{"compound": "LiMo2O4", "space_group": "Imma", "method": "r²SCAN+U with independent particles and r²SCAN+U's gap, at long wavelengths", "static birefringence Δn (IPA)": 0.141, "zero-frequency IPA refractive index n(0)": 2.30}
{"compound": "CuPt-ordered GaAlAs2", "space_group": "R3m", "method": "r²SCAN with independent particles and HSE06's gap, at long wavelengths", "static birefringence Δn (IPA)": 0.010, "zero-frequency IPA refractive index n(0)": 3.04}